| Crystal | Case | Theory | Remark | Reaction energy of the ligand's uptake [eV] |
|---|---|---|---|---|
| fluorinated α-Al2O3(0001), with 15.3 F per nm² | reaction Al(dmae)* + F* + Hdmae(g) → Al(dmae)2* + HF(g) (dmae = 2-dimethylaminoethoxide) at a top Al atom (originally bonded to 3 O and 3 F), 1.37 nm² cell | rev-vdW-DF2//r2SCAN+rVV10 | not checked against measurements; a state may be metastable | 0.52 |
| α-AlF3(11-20) | reaction Al(acac)2* + F* + Sn(acac)2(g) → Al(acac)3* + SnF(acac)(g) at a top Al atom (originally bonded to 5 F), 1.39 nm² cell | r2SCAN+rVV10 | not checked against measurements; a state may be metastable | 0.10 |
| non-crystalline HfO2 with 6.7 F atoms per square nanometre | reaction Hf(NMe2)3* + F* + HNMe2(g) → Hf(NMe2)4* + HF(g) at a top Hf atom (originally bonded to 5 F and 1 O), 1.19 nm² cell | ωB97M-V//r2SCAN+rVV10 | not checked against measurements; a state may be metastable; one patch of a glass that a learned potential made; the surface is metastable, as it has a lower form | 2.35 |